Simulation summary

ordered Zr0.5Ti0.5N (P-3m1), neutral Zr-on-Ti antisite (site 2 of 2), 48-atom cell
functional: DFT (PBEsol)
density of states within about 0.4 eV of the Fermi energy: 0.357 states/eV per atom

Hf3Pd3BiSb2 (P-62m)
functional: N12
density of states within about 0.4 eV of the Fermi energy: 0.611 states/eV per atom

CaPtGeSi2 (I4mm), substitutional Zn impurity at the Ge site, 1 in 9
functional: BLYP
density of states within about 0.4 eV of the Fermi energy: 0.294 states/eV per atom

intermetallic Cu3Au3In2 (Pmmm)
functional: BLYP
density of states within about 0.4 eV of the Fermi energy: 0.296 states/eV per atom

Ba3Cu2Fe2O5Se2 (Fmmm), substitutional Zn impurity at the Cu site, 1 in 4
functional: DFT (PBEsol)
remark: not the ground state; doubtful: it relaxed to a cell whose proportions differ from the given one's by over 8%
density of states within about 0.4 eV of the Fermi energy: 0.304 states/eV per atom
spin polarisation in the vicinity of the Fermi level: -45.66 %
cell spin magnetic moment: 15.9 μ_B
largest local spin magnetic moment μ_spin: 3.141 μ_B

zirconium tantalum nitride Zr3TaN4 (R-3m), neutral Zr-on-Ta antisite, 32-atom cell
functional: r2SCAN meta-GGA
density of states within about 0.4 eV of the Fermi energy: 0.330 states/eV per atom

Ti4InN2S (P-6m2)
functional: optB86b-vdW
density of states within about 0.4 eV of the Fermi energy: 0.507 states/eV per atom

barium lanthanum tin oxide Ba3LaSn2O9 (P-3m1), neutral La-on-Ba antisite (site 2 of 2), 30-atom cell
functional: r²SCAN+rVV10
density of states within about 0.4 eV of the Fermi energy: 0.572 states/eV per atom